corundum (Al₂O₃), C substitutional on O, defect charge -1, electron spin 1/2, point symmetry ~C2
functional: PBEsol on HSE06 geometries
sum of Al atomic spin populations: 0.11 electrons
sum of C atomic spin populations: 0.70 electrons
sum of O atomic spin populations: 0.19 electrons

Si, Al-vacancy complex (Al(Si)–V(Si)), charge state 0, total spin 1/2, point group close to C2h
functional: r2SCAN on HSE06 geometries
remark: sensitive to the k-mesh
sum of Al atomic spin populations: 0.00 electrons
sum of Si atomic spin populations: 1.00 electrons